DFT results

compound; space group; method; net magnetic moment μ [μ_B/atom]
Mn4Pt5; I4/mmm, no. 139; PBE; 0.00
NaAgS; P4/nmm, no. 129; r2SCAN; 0.00
ScHfCu; I4mm, no. 107; PBE; 0.00
RbAuO; I4/mmm; HSE06; 0.00
Cs2MgHfTe4; C222, no. 21; r2SCAN+rVV10; 0.00
CsBaBi; F-43m, no. 216; r2SCAN+rVV10; 0.00
LiLuO2; I41/amd; HSEsol; 0.00
Mg3MnTe4; Amm2, no. 38; r2SCAN+rVV10; 0.00
BaMgPd; Pnma, no. 62; PBE; 0.00
La3Mn2As2F7; P4mm, no. 99; r2SCAN+U; 0.00
Zr6Cd2O; Fm-3m, no. 225; r2SCAN; 0.20
NiPd; P4/nmm, no. 129; r2SCAN; 0.55